Calculated properties

We ran rev-vdW-DF2 on neutral W on the Sb site in Cl2Sb2WZr (P-6m2, hexagonal) (24-atom supercell) and found that its density of states within about 0.4 eV of the Fermi level is 0.310 states/eV per atom.
We ran r²SCAN on the neutral Si vacancy (next to 1 Ge, 4 Si and 5 W) in GeMoSi7W3 (I4mm, tetragonal) (24-atom supercell) and found that its density of states within about 0.4 eV of the Fermi level is 0.316 states/eV per atom.